r2SCAN+SOC run on rhombohedral InSnTe (R3̄m, rhombohedral), electrons as charge carriers (remark: The undoped crystal's own electrons and holes change the coefficient by 10 μV/K or more up to 10¹⁸ per cm³ at 300 K, up to 10¹⁸ at 600 K and up to 10¹⁹ at 900 K, and the second set's often at heavier doping and lower temperature too. Those values hang on the gap, and on giving electrons and holes the same relaxation time. r2SCAN usually makes a gap too narrow. HSE06 gives these bands a gap of 0.20 eV) finished: highest power factor normalised by the relaxation time at 300 K = 11 ×10¹⁰ W/(m K² s), highest power factor normalised by the relaxation time at 600 K = 30 ×10¹⁰ W/(m K² s), highest power factor normalised by the relaxation time at 900 K = 49 ×10¹⁰ W/(m K² s)
r2SCAN+SOC run on monoclinic Ba₂ZnSbN (P2₁/m, monoclinic), electrons as charge carriers (remark: The undoped crystal's own electrons and holes change the coefficient by 10 μV/K or more up to 10¹⁸ per cm³ at 600 K and up to 10¹⁹ at 900 K, and the second set's often at heavier doping and lower temperature too. Those values, of which some even have their sign reversed, hang on the gap, and on giving electrons and holes the same relaxation time. r2SCAN usually makes a gap too narrow. HSE06 gives these bands a gap of 0.96 eV) finished: highest power factor normalised by the relaxation time at 300 K = 13 ×10¹⁰ W/(m K² s), highest power factor normalised by the relaxation time at 600 K = 29 ×10¹⁰ W/(m K² s), highest power factor normalised by the relaxation time at 900 K = 43 ×10¹⁰ W/(m K² s)
r2SCAN+SOC run on tetragonal Cu₂BeSiTe₄ (I4̄2m, tetragonal), electrons as charge carriers (remark: The undoped crystal's own electrons and holes change the coefficient by 10 μV/K or more up to 10¹⁸ per cm³ at 300 K, up to 10¹⁹ at 600 K and up to 10²⁰ at 900 K, and the second set's often at heavier doping and lower temperature too. Those values hang on the gap, and on giving electrons and holes the same relaxation time. r2SCAN usually makes a gap too narrow. HSE06 gives these bands a gap of 0.64 eV) finished: highest power factor normalised by the relaxation time at 300 K = 10 ×10¹⁰ W/(m K² s), highest power factor normalised by the relaxation time at 600 K = 33 ×10¹⁰ W/(m K² s), highest power factor normalised by the relaxation time at 900 K = 55 ×10¹⁰ W/(m K² s)
HSE06+SOC run on rhombohedral K₃Ag₃As₂ (R3̄m, rhombohedral), electrons as charge carriers finished: highest power factor normalised by the relaxation time at 300 K = 9.6 ×10¹⁰ W/(m K² s), highest power factor normalised by the relaxation time at 600 K = 32 ×10¹⁰ W/(m K² s), highest power factor normalised by the relaxation time at 900 K = 56 ×10¹⁰ W/(m K² s)
r2SCAN+SOC run on chalcopyrite AgInTe₂, p-type conduction (remark: The undoped crystal's own electrons and holes change the coefficient by 10 μV/K or more up to 10¹⁸ per cm³ at 600 K and up to 10¹⁹ at 900 K, and the second set's often at heavier doping and lower temperature too. Those values, of which some even have their sign reversed, hang on the gap, and on giving electrons and holes the same relaxation time. r2SCAN usually makes a gap too narrow. HSE06 gives these bands a gap of 0.79 eV) finished: highest power factor normalised by the relaxation time at 300 K = 5.1 ×10¹⁰ W/(m K² s), highest power factor normalised by the relaxation time at 600 K = 15 ×10¹⁰ W/(m K² s), highest power factor normalised by the relaxation time at 900 K = 29 ×10¹⁰ W/(m K² s)
r2SCAN+SOC run on rhombohedral Bi₃Mg₂Sb₃O₁₄ (R3̄m, rhombohedral), electrons as charge carriers finished: highest power factor normalised by the relaxation time at 300 K = 6.9 ×10¹⁰ W/(m K² s), highest power factor normalised by the relaxation time at 600 K = 15 ×10¹⁰ W/(m K² s), highest power factor normalised by the relaxation time at 900 K = 20 ×10¹⁰ W/(m K² s)
HSE06+SOC run on zinc-blende Ge₀.₅Si₀.₅ (F4̄3m, cubic), electrons as charge carriers finished: maximum power factor divided by relaxation time at 600 K with a Seebeck coefficient magnitude of at least 100 μV/K = 44 ×10¹⁰ W/(m K² s)
HSE06+SOC run on BiZrO4 (P-1), holes finished: highest power factor normalised by the relaxation time at 300 K = 9.9 ×10¹⁰ W/(m K² s), highest power factor normalised by the relaxation time at 600 K = 9.6 ×10¹⁰ W/(m K² s), highest power factor normalised by the relaxation time at 900 K = 9.4 ×10¹⁰ W/(m K² s)